Computed values

Q: What does r²SCAN give for hafnium nitride (HfN) (P6$_{3}$/mmc, No. 194) (remark: doubtful)?
A: The mean Fermi velocity is 5.078 10⁵ m/s.

Q: What does r²SCAN give for the (010) surface plane of Sn$_{2}$Sb$_{2}$SeTe$_{4}$ (Cm, No. 8) (slab thickness = 6.1 Å)?
A: The electron affinity is 3.7 eV.

Task: estimate the GGA-PBEsol result for the (010) surface plane of AgGaSSe (Cc, No. 9) (slab thickness = 12.3 Å).
Answer: surface energy 0.4 J/m²

Task: estimate the GGA-PBEsol result for α-quartz SiO2 (P3221).
Answer: mean electron mass 0.50 electron masses
Experimentally, SiO2 (amorphous) has an electron mass of 0.5 m_e (film, tunnelling effective mass, thermally grown thin oxide, Fowler-Nordheim tunnelling).

Task: estimate the PET-OMAD-S+D3(BJ) (machine-learned potential) result for substitutional Cl on the Te site in cadmium zinc telluride (Cd$_{3}$ZnTe$_{4}$) (P-43m, No. 215) (1 in every 16 substituted).
Answer: substitution energy -0.3 eV

Task: estimate the HSE result for the (110) surface plane of scandium aluminum nitride (ScAlN$_{2}$) (P4/mmm, No. 123) (slab thickness = 6.4 Å).
Answer: theoretical smallest direct gap 2.377 eV

Task: estimate the r2SCAN+D3(BJ) result for the (100) surface of Al3PAs2 (I-4m2) (10.0 Å film).
Answer: ionization potential 5.7 eV

Task: estimate the GGA-PBE result for barium zirconium tin oxide (Ba$_{2}$ZrSnO$_{6}$) (Fm-3m, No. 225).
Answer: energy of formation -2.8 eV per atom

Q: What does r2SCAN+D4 give for aluminum nitride (AlN)?
A: The theoretical band gap is 5.0 eV.
Experimentally, AlN (P63mc) has a band gap of 6.2 eV (2H, 300 K).

Q: What does GGA-PBE give for a sheet of HfNbSe4 (P2/m) (3 layers)?
A: The density of states within about 0.2 eV of the Fermi level is 0.428 states/eV per atom.

Q: What does SCAN give for the (010) surface plane of Ag$_{4}$SeTe (Pc, No. 7) (slab thickness = 8.7 Å) (remark: doubtful: it includes the strain energy of another functional's geometry)?
A: The surface energy is 0.4 J/m².

Task: estimate the r²SCAN result for Zn2SnGeN4 (Pc).
Answer: density 6.320 g/cm³, mean distance to the nearest neighbour 1.931 Å, lattice constant a 5.338 Å, lattice constant b 5.659 Å, lattice constant c 8.467 Å and β of the conventional cell 129.0 °

Q: What does GGA-PBE give for indium yttrium aluminum nitride (InYAl$_{2}$N$_{4}$) (P3m1, No. 156)?
A: The volume is 14 Å³ per atom.

Q: What does PET-MAD-S 1.6+D3(BJ) (machine-learned potential) give for Sb$_{4}$SSe$_{2}$Te$_{3}$ (Cm, No. 8) (remark: without LO-TO splitting)?
A: The top optical phonon is 192 cm⁻¹.

Q: What does GGA-PBEsol give for Nb substituting for Ta (site 1 of 2) in YScTa2O8 (P2) (1 in 4)?
A: The lattice constant a is 4.966 Å, the lattice constant b is 5.632 Å, the lattice constant c is 5.173 Å, the mean distance from the doped site to its 6 nearest neighbours is 2.005 Å and the change in volume per atom is -0.331 %.

Task: estimate the PET-OMat-S (machine-learned potential) result for the (11-20) surface plane of gallium aluminum phosphide (GaAlP$_{2}$) (P3m1, No. 156) (slab thickness = 7.8 Å).
Answer: surface energy 0.7 J/m²